Computed values

α-germanium telluride in R3m, No. 160, Sc incorporated on the Ge sublattice
functional: r2SCAN+rVV10
Bader charge on Sc for defect charge state q = +1: 1.66 e

adsorbate-free Sc2O3(111) (bixbyite), top Sc atom (originally bonded to 5 O), 1.67 nm² surface cell
functional: r2SCAN+rVV10
Sc Bader charge: 2.08 e
minimum bond length of the Sc atom to the surface: 2.03 Å